Computed values

Calculations on the oxidative addition Ru(C6H6)(g) + HF(g) → RuH(C6H6)F(g) with transition-state theory with Eckart tunneling on PW6B95-D3(BJ)//ωB97X-D3(BJ) (ωB97X-V for some structures) (remark: the same calculation in ωB97M-V missed its lab check on rates; needs a change of spin, so may be far slower; may be far slower at low pressure; a path in another spin may be far faster) yield a log10 k_HPL (triplet pathway, T = 100 °C, k in cm³/molecule/s) of -15.8, a log10 k_HPL (triplet pathway, T = 200 °C, k in cm³/molecule/s) of -14.8, a log10 k_HPL (triplet pathway, T = 300 °C, k in cm³/molecule/s) of -14.1 and a log10 k_HPL (triplet pathway, T = 400 °C, k in cm³/molecule/s) of -13.6.
With transition-state theory on r2SCAN+rVV10, we obtain for the reaction Ge-S + HCl → Ge-Cl + H-S of one molecule with one Ge-S bond in a-GeS2 (attack on Ge bonded to 4 S, cleaving one typical 2.27 Å bond to S that bridges 2 Ge at 82°) (remark: not checked against measurements; a learned potential made the glass; a higher saddle may lie on the way; no tunnelling or back reaction) a log10 of the pre-exponential factor in s⁻¹ at 25 °C, including the zero-point contribution of 12.3, a log10 of the rate constant in s⁻¹ from the pre-reaction complex at 400 °C of 3.2, a log₁₀ k_eff (effective rate per bond in s⁻¹, equilibrium with 1 bar gas, 400 °C) of -1.2, a log10 of the pre-exponential factor in s⁻¹ at 400 °C, including the zero-point contribution of 12.4, a log10 of the rate constant in s⁻¹ from the pre-reaction complex at 900 °C of 7.1 and a log₁₀ k_eff (effective rate per bond in s⁻¹, equilibrium with 1 bar gas, 900 °C) of 1.9.
With r²SCAN, we obtain for Br_i in cubic OsAl in Pm-3m (Br at its preferred site, with 2 Al and 4 Os in its coordination shell) a lowest of the three local vibrational mode energies of Br (host atoms fixed) of 33 meV, an intermediate ħω of the three localized Br modes in a rigid host lattice of 33 meV and a ħω_max of the three Br modes (fixed host) of 35 meV.
Calculations on gaseous WF5(NiPr2) (name: (diisopropylamido)pentafluorotungsten) with ωB97X-D3(BJ) yield a zero-point energy of 5.712 eV.
Calculations on an O vacancy near the interface of orthorhombic HfO2(100) on amorphous SiO2 (5.0 Å into the amorphous SiO2 from interface 1, total charge 0, reaction: Si-Si + H2 → Si-H + H-Si) with RPBE (remark: one path at one site in one model; may include a change elsewhere in the stack; not checked against measurements) yield a forward reaction barrier of 2.14 eV, a reverse energy barrier of 2.77 eV and a reaction energy, ΔE of -0.63 eV.
Calculations on the aqueous conversion of [Mo(HPO4)(H2O)5]⁺ (octahedral, quartet, ligand bound by 1 phosphoryl O, protonated at phosphoryl O) to [Mo(H2PO4)(OH)(H2O)4]⁺ (octahedral, quartet, ligand bound by 1 phosphoryl O, protonated at phosphoryl O ×2) (balanced by liquid water; ligand, in any protonation state: phosphate) with PBE0-D3(BJ)/SMD//B3LYP-D4 with no outer waters (remark: not checked against measurements) yield a standard Gibbs free energy change at 25 °C of 0.1 kJ mol⁻¹.
Calculations on C_O-La_Hf in monoclinic HfO2 in P21/c (charge +2, spin 1/2, on the O site with 3 Hf at a mean 2.08 Å, about C1 symmetry, nucleus: O with 1 C at 1.40 Å and 3 Hf at 2.22 to 2.39 Å, 1.4 Å from the atom with the most spin) with HSE06 yield a smallest-magnitude principal value of the ¹⁷O hyperfine tensor of 0.27 MHz, a ¹⁷O HFC principal value Aii (second largest in magnitude) of 1.77 MHz, a principal component of A(¹⁷O) with the largest absolute value of -55.0 MHz and a core-polarization contribution to the ¹⁷O isotropic hyperfine coupling constant of 13.7 MHz.
Calculations on an ordered monolayer of the phosphonic acid C10H6F17O3P (R-PO(OH)2 → RPO3H* + ½ H2, R = 1H,1H,2H,2H-perfluorodecyl) on adsorbate-free Cu(111) surface (surface density 2.6 molecules per nm², 1 in each cell) with optB88-vdW on rev-vdW-DF2 geometries (remark: this kind of calculation missed its lab check; such changes were mostly too negative; noisy by about 0.05 eV) yield a work function change upon coating of -0.14 eV.
With r2SCAN ΔSCF on r2SCAN+rVV10 geometries, we obtain for a C atom (in C8H21N2Si; bonded to 3 H and C; one of 6 alike) of reacted SiH2(NHtBu)2 (split into C8H21N2Si (on O) and H (on Mo)) on half-monolayer (2×1) phase of O in triply coordinated sites on Mo(110) (surface coverage 0.55 nm⁻²) (remark: not checked against measurements; other products may be lower) a core-level C 1s binding-energy shift (relative to C bonded to 3 H and C in gaseous SiH2(NHtBu)2, after adding the adsorbate-free surface's work function) of -0.45 eV, an initial-state part of the C 1s shift (relative to C bonded to 3 H and C in gaseous SiH2(NHtBu)2, after adding the adsorbate-free surface's work function) of 1.04 eV and a final-state (screening) part of the C 1s shift (relative to C bonded to 3 H and C in gaseous SiH2(NHtBu)2, after adding the adsorbate-free surface's work function) of -1.49 eV.
Calculations on an O atom (neighbours Ga at 1.87 Å (which has 4 O), Ga at 1.88 Å (4 O), Ga at 2.07 Å (5 O)) in amorphous Ga-Zn oxide (Ga:Zn = 1:1) (defect-free, quenched sample 4, 1 eV broadening, energy scale calibrated to ZnO's measured peak) with LAK with a full core hole on r2SCAN geometries (remark: not checked against measurements; a learned potential made the glass) yield a X-ray absorption cross section at the single peak of the oxygen K edge of 1.66 Mb.
With HSE06, we obtain for B on Si's site next to Mg on Si's site in 4H-SiC in P63mc (on the quasi-cubic site of Si and the quasi-cubic site of Si, net spin 3 μB at charge 0 and 2 μB at charge -1, in a metastable form at charge -1) (remark: the spin is unsure; such energies were too low in their lab check) a vertical optical emission energy, conduction band to defect, charge 0 before capture of 2.16 eV, a vertical photoionization energy for electron emission from charge state -1 of 2.75 eV, a vertical optical emission energy, defect to valence band, charge -1 before capture of 0.39 eV and a vertical absorption energy for exciting a valence band electron to the defect at charge 0 of 0.98 eV.
Calculations on the loss of one N(CH3)2 ligand from Al(N(CH3)2)3Cl* to form Al(N(CH3)2)2Cl* + N(CH3)2* on the aluminum/ruthenium-terminated RuAl(110) facet with rev-vdW-DF2 yield a d(Al–N) at the transition state for the bond being cleaved of 2.59 Å, a ν_imag of the transition state (magnitude, slab frozen) of 74 1/cm, a Bader charge on the adsorbate in the transition state (net) of -0.48 e and a ZPE correction to the forward barrier of -0.03 eV.
With r2SCAN + T-matrix and Boltzmann transport, we obtain for Rh_Ga in beta-Ga2O3 in C2/m (neutral defects on octahedrally coordinated Ga sites at 1×10²⁰ cm⁻³, orientation-averaged) (remark: this method missed its lab check) a lattice thermal conductivity at 300 K with defect scattering from the mass difference only of 18.3 W m⁻¹ K⁻¹ and a phonon thermal conductivity at 300 K with defect-induced force-constant changes but no mass difference of 18.0 W m⁻¹ K⁻¹.
With DD-RSH-CAM, we obtain for Cr_Al in YAG (Y3Al5O12) (lattice site of multiplicity 16 and Wyckoff letter a, bonded to 6 O, bond lengths averaging 1.92 Å) (remark: less sure for a partly filled d or f shell; the host's gap may be too wide; this method missed its lab check) a (+/0) donor level above the valence band of 1.96 eV and a (+/0) donor level below the conduction band of 6.12 eV.
With optB88-vdW//rev-vdW-DF2, we obtain for the reaction Ru(C2H5)Cp(CO)2* → RuCp(CO)2* + C2H5* on Ru(0001) precovered with 5.0 C2H5 per nm² (surface cell area 1.59 nm²) (remark: the same calculation in rev-vdW-DF2 missed its lab check on clean surfaces' barriers; the layer rearranges into a higher form than its reference, and a lower one may exist; the search may have missed a lower arrangement of the layer) a forward barrier Ea,fwd, referenced to the adsorbed reactant of 0.78 eV.
With optB86b-vdW, we obtain for a 4-layer stack of GaSe in AbbA BccB CaaC AccA stacking (sites lettered from the bottom, anions in capitals) (remark: not checked against measurements) a valence band edge Ev relative to the vacuum above the top surface of -5.415 eV and a conduction band edge Ec relative to the vacuum level on the upper side of -4.303 eV.
Calculations on the V_O+H complex in a-InWO with In:W = 14:1 (EF − E_CBM = 0, vs. ½O2 and ½H2) with r²SCAN (remark: a learned potential made the glass; not checked against measurements; single trapped electrons weren't searched, and may be lower in hybrids) yield a standard deviation of the site-dependent formation energy for the charge state q = +1 of 0.34 eV.
Calculations on a CuInP2S6-type monolayer of AgBiP2S6 (in a form with no polar shift, on its own relaxed lattice) with GGA-PBEsol (remark: not checked against measurements) yield an E − E_polar of 7.77 meV per 10-atom cell.
With r2SCAN on HSE06 geometries, we obtain for Ag_Ge in rutile GeO2 in P42/mnm (charge -1, spin 1, about D2h symmetry, nucleus: Ge with 6 O at 1.82 to 1.93 Å, 2.91 Å from the atom with the most spin, mean of 2 alike) (remark: the isotropic part lacks core polarization) a ⁷³Ge isotropic HF parameter a of 5.18 MHz and a ⁷³Ge anisotropic hf coupling A_aniso (A∥ = A_iso + 2A_aniso) of -0.08 MHz.
With r2SCAN+rVV10, we obtain for a ferroelectric o-phase (Pca21) HfO2 (001) layer between two grounded Mo (110) contacts (8 cation planes thick, bcc Mo strained to fit the film, abrupt single-domain model, polarization counted from cubic fluorite, with 1 O removed for each outermost cation at its top interface, at the bottom electrode) (remark: this method missed its lab check; includes any change in the interface's bonding) a change in electron Schottky barrier height on polarization reversal (P away from minus toward the electrode) of -0.68 eV and an effective charge-screening length l_eff of -0.058 Å.
With HSE06 on r2SCAN geometries, we obtain for an O atom (bonded to 1 Ga and 2 Zn; 3.16 Å from the defect) at an O vacancy (charge 0; the missing O was bonded to 1 In, 1 Ga and 2 Zn; nearest metals In at 1.5 Å, Zn at 1.8 Å, Ga at 2.0 Å, Zn at 2.5 Å and Ga at 3.6 Å) in amorphous oxide with a metal composition of In:Ga:Zn = 1:3:2 (remark: such values missed their lab check; a learned potential made the glass) a ¹⁷O quadrupole coupling C_Q (eQV_zz/h) of 4.06 MHz.
Calculations on cleavage through a sheet of P on N sites in the (10-10) plane of GaN in P63mc (wurtzite structure, 1.51 P per nm² or 1 per 4 primitive cells of the plane, neutral cell, cut between atomic planes 1.84 Å apart, with Ga and N outermost on both sides) with r²SCAN (remark: not checked against measurements) yield a segregation energy per P atom from the bulk to the relaxed fracture surface (negative for an embrittler) of -2.18 eV, a relative change in relaxed work of separation with respect to the pure crystal of -14.2 % and a relaxed work of separation W_sep (both surfaces combined) of 3.18 J/m².
Calculations on gaseous PH2(hmds)⁺ (doublet, cation of: (bis(trimethylsilyl)amino)phosphine) with ωB97X-D3(BJ) yield a zero-point energy of 6.809 eV.
Calculations on Ca_Y in bixbyite Y2O3 (Y site, CN = 6 (O), d_avg = 2.28 Å, M = 2 μB (q = +1), 1 μB (q = 0)) with DD-r2SCAN (remark: the same atoms are lower as another defect; the host itself traps this carrier about as well) yield a (+/0) donor level above the valence band of 1.11 eV and a (+/0) donor level below the conduction band of 5.70 eV.